{"compound": "aqueous conversion of [Mn(HO2)2(H2O)4] (octahedral, sextet, ligand bound by 2 O, protonated at O ×2) to [Mn(HO2)2(H2O)3] (trigonal bipyramidal, sextet, ligand bound by 2 O, protonated at O ×2)", "system": "balanced by liquid water; ligand, in any protonation state: peroxide", "method": "LC-ωPBE-D3(BJ)/SMD//B3LYP-D4 with no outer waters", "remark": "not checked against measurements", "Gibbs energy change under standard-state conditions at 25 °C [kJ mol⁻¹]": -6.4}
{"compound": "amorphous ternary oxide containing indium and gallium in a mole ratio of 2 to 1", "system": "In atom (bonded to 5 O and 1 H; to 6 O without the defect; 2.00 Å from the defect) at an O vacancy holding one H (charge -1; as H on metal; the missing O was bonded to 3 In and 1 Ga; nearest metals In at 1.7 Å, Ga at 2.2 Å, In at 2.2 Å, Ga at 2.5 Å and Ga at 3.5 Å)", "method": "HSE06 on r²SCAN geometries", "remark": "such values missed their lab check, which had only other elements; a learned potential made the glass; metals trap two of the electrons, and in HSE06 such forms are almost never as stable as charge +1", "¹¹⁵In C_Q [MHz]": 275}
{"compound": "amorphous SiO_x (x = 1.75) in a supercell of composition Si40O70", "system": "reaction Si-Si + HF → Si-F + H-Si of one molecule with one Si-Si bond, at one 2.32 Å bond picked as typical, with the attacked Si bonded to 3 O and 1 Si, and the leaving Si to 2 O and 2 Si at angles of 106°, 106° and 117° to the bond, at the transition state", "method": "r²SCAN+rVV10", "remark": "the glass is a bond-switching model; other bonds change too", "net atomic charge on the attacked Si (Bader) [e]": 3.06, "Bader charge on the leaving Si atom [e]": 1.99, "net Bader charge on the reacting molecule's F [e]": -0.73, "AIM charge on the hydrogen atom being transferred [e]": -0.49}
{"compound": "silicon (amorphous, hydrogenated, 10 at.% H, cell formula H12Si108)", "system": "reaction Si-H + H2 → Si-H + H2 of one molecule with one Si-H bond, at one 1.5 Å bond picked for a low transition state, with the attacked Si bonded to 1 H and 3 Si, and the leaving H to 1 Si", "method": "r²SCAN on r²SCAN+rVV10 geometries", "remark": "the same calculation in r2SCAN+rVV10 missed its lab check on reaction energies; a learned potential made the glass; some cells of the glass have a lower form; an exchange, so it measures only a rearrangement of the glass", "reaction energy (relative to the gas-phase molecule and pristine glass, by-product in the gas phase, negative if exothermic) [eV]": 0.00}
{"compound": "zinc-blende InSb", "space_group": "F-43m", "system": "interstitial Mg, with the pure elements as reservoirs", "method": "HSE06", "remark": "an unsure finite-size correction; a lower state may be missing; not checked against measurements", "defect formation energy E^f for a mid-gap Fermi level [eV]": 0.15, "favored charge state for the Fermi level at the gap center [e]": 2, "ΔEf(q = +2) with the Fermi energy at the VBM [eV]": -0.21}
{"compound": "silicon-I", "system": "Sn-S pair (SnSi–SSi), charge +2, atom: Si with 3 Si at 2.35 to 2.37 Å and 1 S at 2.39 Å, 2.4 Å from the defect", "method": "HSE06 ΔSCF on r²SCAN geometries", "remark": "such values missed their lab check; one k-point can split like atoms by about 0.3 eV; the frozen core may make Si's shifts 10 to 20% too large", "Si 2p core-level binding energy shift from the defect-free crystal [eV]": 1.64}
{"compound": "lone Ru adatom on W(110) with 0.5 ML of O preadsorbed at threefold hollows in a (2×1) pattern", "system": "surface reactions not excluded", "method": "RPBE", "remark": "the same calculation in r2SCAN+rVV10 missed its lab check; it reacts with the surface, and a lower structure may well be missing", "adatom binding energy Eb, free-atom reference (positive = bound) [eV]": 4.43}
{"compound": "the reaction CH2CCH* + O* → CH2CC* + OH* on Cu(111)", "method": "rev-vdW-DF2", "remark": "not checked against measurements", "surface reaction energy ΔE, each adsorbate in its own cell [eV]": -0.17}
{"compound": "one Rh atom on free-standing monolayer 1T-SnS2 with one S vacancy in the upper face", "method": "RPBE on r²SCAN+rVV10 geometries", "remark": "not checked against measurements", "through-plane migration barrier across the sheet from the deepest site [eV]": 2.29}
{"compound": "pristine RuAl (110) facet", "system": "C atom (bonded to 3 C, and to Ru of the surface) of intact adsorbed Ru(EtCp)2, coverage 1.00 × 10¹⁴ cm⁻²", "method": "r²SCAN on r²SCAN+rVV10 geometries", "remark": "partly dissociated, with a bond stretched by over 18%; at best metastable, as a reacted form is lower", "ground-state partial charge on C from Bader analysis [e]": -0.10, "final-state Bader charge of C, including the core-hole charge [e]": -1.15, "change in adsorbate Bader electron population from the ground state to the core-hole state (overestimates electron transfer)": 0.91}
{"compound": "bare ruthenium(0001)", "system": "reaction [C4H9S]* + MoCl5 → Cl* + [C4H9S]MoCl4 at a full inhibitor layer of butanethiol (bound by BuSH → C4H9S* + ½ H2; 5.7 per nm²), cell footprint 1.57 nm²", "method": "rev-vdW-DF2//r²SCAN+rVV10", "remark": "not checked against measurements; the separated products may be too high", "reaction energy from the separated reactants to the separated products [eV]": 0.59}
{"compound": "alpha-Al2O3", "space_group": "R-3c", "system": "Rh on Al's site, net spin 1 μB at charge -1 and 2 μB at charge -2", "method": "r2SCAN", "remark": "this method missed its lab check", "(-/2-) CTL above the VBM [eV]": 5.37, "(-/2-) CTL below the CBM [eV]": 1.78}
{"compound": "thermal atomic layer deposition of Ir on Ir(111) using Ir(CH2CHCH2)3, O2 and NH3, pulsed in that order", "system": "doses: 10 Pa for 2 s then 100 Pa for 10 s then 100 Pa for 10 s, with 5 s purges", "method": "a mean-field microkinetic model on r²SCAN+rVV10//rev-vdW-DF2 (worse than guessing on published processes)", "remark": "this model missed its lab check; the precursor already loosens a ligand as it lands; the model has no sink for the precursor's carbon, so any that stays limits growth", "lowest deposition temperature within the ALD window, scanned from 50 to 400 °C [°C]": 200}
{"compound": "gaseous PtI4", "system": "name: platinum tetraiodide", "method": "ωB97M-V//ωB97X-D3(BJ)", "I 5p weight in the hole orbital created by vertical ionization [%]": 90, "Pt 5d weight in the hole orbital created by vertical ionization [%]": 10, "root-mean-square radius of the orbital emptied on vertical ionisation [angstrom]": 2.8}
{"compound": "monoclinic HfO2", "space_group": "P21/c", "system": "Ru on Hf's site, charge +1, spin 3/2, about C1 symmetry, nucleus: Ru with 6 O at 1.87 to 2.06 Å, part of the defect and with the most spin", "method": "HSE06", "spin-up minus spin-down electron count in the atom's Voronoi cell [electrons]": 2.163, "PAW-sphere s spin population of the atom [electrons]": 0.009, "PAW-sphere p spin population of the atom [electrons]": 0.010, "d contribution to the site's PAW-sphere spin magnetisation [electrons]": 2.107, "Nf↑ − Nf↓ in the atom's PAW sphere [electrons]": 0.001}
{"compound": "β-Si3N4(0001) with 6.0 OH/nm² and 6.0 NH/nm²", "system": "reaction O-H* + Hf(NMe2)4 → O-Hf(NMe2)3* + HNMe2 (Hf(NMe2)4 = tetrakis(dimethylamido)hafnium) at a full inhibitor layer of bis(dimethylamino)dimethylsilane (bound by SiMe2(NMe2)2 + H* → SiC4H12N* + C2H7N; 2.0 per nm²), less one molecule per cell,, cell footprint 1.50 nm²", "method": "optB88-vdW//r²SCAN+rVV10", "remark": "not checked against measurements; the separated products may be too high; the slab has a lower form", "reaction energy from the separated reactants to the separated products [eV]": -1.85}
{"compound": "the aqueous cleavage of the Si-O bond of SiF3-OSi(OSiH3)3 (a cluster model of SiO2) by HF2⁻", "system": "3 further explicit waters, etchant at 1 mol/L, associative path", "method": "ωB97M-V/SMD//B3LYP-D4", "remark": "this method missed its lab check; rough, as its top isn't a saddle", "overall free-energy barrier ΔG‡ (25 °C, largest climb from the reactants or any earlier minimum) [kJ mol⁻¹]": 24.1, "lg(k/s⁻¹) per bond from Eyring theory at 25 °C and c(etchant) = 1 mol/L": 8.6, "log_10 of the per-bond second-order Eyring rate constant (M⁻¹ s⁻¹) at 25 °C in the dilute limit": 8.6}
{"compound": "amorphous InGaZnO4 of low density (5.24 g/cm³)", "system": "O atom (bonded to 2 Ga and 1 Zn; 3.89 Å from the defect) at interstitial H (charge +1; as a hydroxyl; nearest metals In at 2.8 Å, Zn at 2.9 Å, In at 3.0 Å, Zn at 3.0 Å and In at 3.1 Å)", "method": "HSE06 on r²SCAN geometries", "remark": "such values missed their lab check; a learned potential made the glass; includes a lasting rearrangement of the glass", "¹⁷O quadrupolar coupling constant C_Q [MHz]": -6.33}
{"compound": "gas-phase dissociation TeCl(OMe) → Te(OMe) + Cl", "method": "r²SCAN-D4//ωB97X-D3(BJ)", "remark": "not checked against measurements", "bond dissociation energy (BDE) at 0 K [eV]": 2.76}
{"compound": "gas-phase dissociation AlH(SMe) → AlH + SMe", "method": "r²SCAN-D4//ωB97X-D3(BJ)", "remark": "not checked against measurements", "bond dissociation energy (BDE) at 0 K [eV]": 2.66}
{"compound": "Si3N4 with an overlayer of SiO2", "system": "Si atom (bonded to 3 O at 1.65 Å; 1.3 Å from the defect's centre; 0.8 Å into the amorphous SiO2 from the interface) at an O vacancy (charge 0; 0.4 Å into the amorphous Si3N4 from the interface) in a stack", "method": "r²SCAN ΔSCF on HSE06 geometries", "remark": "atoms' shifts narrowly missed their lab check; one small model of the interface; the frozen core made Si's shifts 12% too large in test molecules; includes this model's interface dipole", "Si 2p BE shift (reference: mean peak position inside the amorphous Si3N4, defect absent) [eV]": 0.68}
{"compound": "the reaction SiHCl3* → SiHCl2* + Cl* on Ni/Si-terminated NiSi(111) precovered with 2.6 Si per nm²", "system": "1.16 nm² cell", "method": "rev-vdW-DF2", "TS Si···Cl distance (bond cleavage) [angstrom]": 2.27, "ν_imag of the transition state (magnitude, slab frozen) [1/cm]": 165, "transition-state net Bader charge of the adsorbate [e]": -0.33, "ZPE correction to the forward barrier [eV]": -0.05}
{"compound": "Zn-Si co-doped wurtzite GaN with 8.33% Zn and 8.33% Si on the cation sites", "system": "(0001) thin film under 0% biaxial strain, one quasirandom Ga40Zn4Si4N48 supercell", "method": "r²SCAN+rVV10", "Q_Bader(Ga), mean [e]": 1.67, "Q_Bader(Zn), mean [e]": 1.12, "Q_Bader(Si), mean [e]": 3.13, "Q_Bader(N), mean [e]": -1.75}
{"compound": "AlSb", "space_group": "F-43m", "system": "Cu on Al's site, charge -2, no free-carrier scattering, 1e20 defects/cm³", "method": "r²SCAN + T-matrix and Boltzmann transport", "remark": "this method missed its lab check on dopants that give free carriers; the defect's scattering is probably a little low", "lattice thermal conductivity at 300 K with defect scattering from force-constant changes only [W/m-K]": 44.5}
{"compound": "adlayer of vtms on Al-terminated θ-CuAl2(001)", "system": "1.46 nm² cell, vtms: vinyltrimethylsilane, SiC5H12", "method": "RPBE//rev-vdW-DF2", "remark": "not checked against measurements; a forced packing, past saturation", "E_ads per adsorbate at 4.8 nm⁻² (average, negative = bound) [eV]": 2.71}
{"compound": "clean (110) surface of molybdenum", "system": "surface Mo atom (bonded to 10 Mo, and to O and Mo of the adsorbate; level with the adsorbate-free surface's top heavy atom) beside intact adsorbed MoO2Cl2, coverage 0.89 × 10¹⁴ cm⁻²", "method": "r²SCAN on r²SCAN+rVV10 geometries", "remark": "partly dissociated, with a bond stretched by over 18%; at best metastable, as a reacted form is lower", "ground-state partial charge on Mo from Bader analysis [e]": 0.29, "final-state Bader charge of Mo, including the core-hole charge [e]": -0.16}
{"compound": "aqueous cleavage of the Si-C bond of Si(OH)3-CH2SiH3 (a cluster model of SiC or SiCO) by two HF", "system": "associative mechanism, 3 additional explicit waters, preformed etchant complex at 1 mol/L", "method": "r²SCAN-D4/SMD//B3LYP-D4", "remark": "this method missed its lab check", "free energy of the pre-reaction complex with respect to the isolated reactants at 25 °C [kJ mol⁻¹]": 11.4, "G_rel of the 1st TS (forming Si–F bond, 25 °C, zero at separated reactants) [kJ mol⁻¹]": 61.9, "ΔG of the adduct intermediate with respect to the separate reactants at 25 °C [kJ mol⁻¹]": 49.5, "ΔG‡(TS2) with respect to the separated reactants for Si–C scission with H transfer at 25 °C [kJ mol⁻¹]": 147.3, "ΔG(separated reactants → product complex) at 25 °C [kJ mol⁻¹]": -85.1}
{"compound": "substitutional S at a lattice site 0.7 Å below the stepped Rh(211) surface", "system": "S displaced from the lattice site after relaxation", "method": "r²SCAN+rVV10 on rescaled rev-vdW-DF2 geometries", "remark": "the same calculation in rev-vdW-DF2 missed its lab check on pure metals; the slab may have a lower magnetic state; metastable, as a structure with a displaced host atom lies over 1 eV lower; reference state: run without spin, though it may be magnetic", "E_segr from a like site at 4.5 Å depth to this site (negative if exothermic) [eV]": -2.22}
{"compound": "nickel monoaluminide", "space_group": "Pm-3m", "system": "step edge parallel to [1-11] between (110) terraces, vicinal model: unreconstructed (6 5 -1), single-height steps, terrace width = 12.9 Å", "method": "LDA on rescaled PBEsol geometries", "remark": "the same calculation in r2SCAN+rVV10 missed its lab check", "step energy per repeat unit along the edge [meV]": 698, "step energy per unit length [meV/Å]": 142.1}
{"compound": "amorphous In-Ga-Zn oxide (In:Ga:Zn = 2:1:1)", "system": "In atom (bonded to 7 O; to 6 O without the defect; 3.81 Å from the defect) at an O vacancy holding one H (charge +1; as H on metal; the missing O was bonded to 3 In and 1 Zn; nearest metals Zn at 1.9 Å, In at 2.2 Å, In at 2.4 Å, In at 2.6 Å and In at 3.5 Å)", "method": "r2SCAN", "remark": "such values missed their lab check, which had only other elements; a learned potential made the glass", "¹¹⁵In C_Q [MHz]": -80, "electric-field-gradient (EFG) asymmetry η": 0.63}
{"compound": "hydrolysis of the Si–O bond in the SiO2 cluster model Si(OH)3-OSiH3 by H2O in aqueous solution", "system": "associative route in pure H₂O, 4 explicit waters in addition to the reactants", "method": "ωB97M-V/C-PCM//B3LYP-D4", "remark": "this method missed its lab check", "overall free-energy barrier ΔG‡ (25 °C, largest climb from the reactants or any earlier minimum) [kJ mol⁻¹]": 99.0, "log10 of the Eyring rate constant per bond (s⁻¹) in pure water at 25 °C": -4.6}
{"compound": "hydroxylated (101) face of α-cristobalite SiO2 with 4.9 OH nm⁻² present as single silanols", "system": "band of the S-H stretch of SH bonded to Hf (one mode per cell) at the reacting site after the step O-HfCl3* + H2S → O-HfCl2(SH)* + HCl (earlier: HfCl4 binds at O-H and loses Cl as HCl), cell covering 1.6 square nanometres", "method": "rev-vdW-DF2", "remark": "the product may have lower forms", "d_avg of the bonds involved in the stretching mode [angstrom]": 1.356}